Compound	Space group	Functional	Remark	MgGeO3–MgSnO3 mixing energy (Cmcm endmembers as reference) [meV per atom]
Mg2SnGeO6	C2/m	hybrid DFT (HSE06)	doubtful: the cell and its end members may not have kept one structure	11.99